Computed values

Q: What does DFT-r2SCAN give for hexagonal Sc$_{3}$CoIn (space group P6$_{3}$/mmc)?
A: The near-Fermi-level density of states (DOS, window half-width ≈ 0.2 eV) is 0.878 states/eV per atom.

Task: estimate the DFT (LDA) result for tetragonal UMn$_{2}$Sn$_{2}$ (space group I4/mmm) (remark: not the ground state; doubtful: the average over energy may be far from the value at the Fermi level itself, and can even change the other way).
Answer: near-Fermi-level density of states (DOS, window half-width ≈ 0.2 eV) 2.124 states/eV per atom